DFT results

compound; space group; case; functional; strain energy [meV/atom]; applied uniaxial stress (σ > 0 for tension) [GPa]
RhAl3S6; R-3, no. 148; +1.6% uniaxial deformation along [0001], cell otherwise fixed; r²SCAN+SOC; 1.874; 2.134